Computed values

[ωB97M-V//r2SCAN+rVV10] α-cristobalite SiO2(101) with 4.9 F per nm², ligand transfer F* + Sn(CH3)4 → CH3* + SnF(CH3)3, which hands CH3 to a top Si atom (originally bonded to 3 O and 1 F), 1.63 nm² cell (remark: not checked against measurements): adsorption energy before reaction (negative if bound) = -0.43 eV, ΔE_rxn (separated reactants → separated products) = 0.26 eV, E(adsorbed products) − E(separated reactants) = -0.32 eV, E_des(product) = 0.58 eV
[r2SCAN+rVV10] clean InAs(001) with the β2(2×4) reconstruction, reaction PH2C(CH3)3(g) → PHC(CH3)3* + H* (dissociative adsorption) at the two atoms of one dimer (bare As and bare As), top dimer, 2.96 nm² surface cell (remark: not checked against measurements; the adsorbed state is at another site): adsorption energy before reaction (negative if bound) = -1.16 eV
[RPBE//r2SCAN+rVV10] pristine (1-102) facet of α-Al₂O₃, etch step *AlF2 + HF(g) → *AlF2-F + H (on 1 O), where F is shared with Al (HF splitting its H-F bond; once the site has reacted with 2 HF), simulation cell of 1.22 nm² (remark: not checked against measurements): reactant adsorption energy (negative if bound) = -0.41 eV, reaction energy ΔEr (product relative to isolated reactants) = -1.11 eV, energy of the same dissociation from the separated reactants to its lowest product found, which may be bonded otherwise than in the equation = -1.34 eV
[r2SCAN+rVV10] Ge(111):H (1 H per top Ge), etch step (*Ge)GeH2(OH) + HF(g) → *GeH + GeH2F(OH)(g) (HF breaking the last Ge-Ge back bond), simulation cell of 1.25 nm² (remark: not checked against measurements): reactant adsorption energy (negative if bound) = -0.55 eV, ΔE (separated reactants → separated products) = -0.08 eV, final-state energy relative to the separated reactants (products still adsorbed) = -0.34 eV, E_des of the gaseous product = 0.26 eV
[RPBE//r2SCAN+rVV10] silicon (100) surface in the 2×1 reconstruction with one hydrogen atom at each end of every dimer, etch step (*Si)2(*SiH)Si(NH2) + HCl(g) → (*Si)2SiCl(NH2) + *SiH2 (HCl breaking the Si-Si dimer bond), simulation cell of 1.18 nm² (remark: not checked against measurements; a proton is already shared or passed in the adsorbed state): reactant adsorption energy (negative if bound) = -0.04 eV
[HSE06-D3(BJ)//r2SCAN+rVV10 with a CCSD(T) cluster correction] β-Si3N4(0001) with 6.0 F and 6.0 NH per nm², etch step (*N)2(*NH)SiF + HCl(g) → (*N)(*NH)SiClF + *NH (HCl breaking the Si-N back bond (to *N)), 1.50 nm² cell (remark: not checked against measurements): reactant adsorption energy (negative if bound) = -0.25 eV, reaction energy ΔEr (product relative to isolated reactants) = 1.50 eV
[rev-vdW-DF2//r2SCAN+rVV10] GaN (10-10) surface, otherwise clean, reaction B(C2H5)3(g) + NH2* → NH(B(C2H5)2)* + C2H6(g) (exchange with a surface group; the two bonds swap partners) at a surface Ga atom, neighbouring N site occupied by H, cell area 1.32 nm² (remark: not checked against measurements): adsorption energy before reaction (negative if bound) = -1.54 eV, ΔE_rxn from the separated reactants to the separated products = -1.53 eV, reaction energy excluding product desorption (separated reactants to adsorbed products) = -1.89 eV, energy required to desorb the gaseous product = 0.36 eV
[r2SCAN+rVV10] clean Y₂O₃(111) surface of the bixbyite phase, ligand transfer O* + MoF6 → O-MoF5* + F*, which hands F to a top Y atom (originally bonded to 5 O), surface area of 1.94 nm² per cell (remark: not checked against measurements): adsorption energy before reaction (negative if bound) = -3.32 eV